Calculated properties

CLa5S4 in I4/m was studied in Meep, on r2SCAN, where its WGP extinction ratio at 365 nm equals 8.1 dB and its WGP transmission T (λ = 365 nm) equals 75 %. The (100) facet of Hf3InN in Pm-3m was studied in DFT-r2SCAN, where its surface energy γ equals 1.50 J/m^2.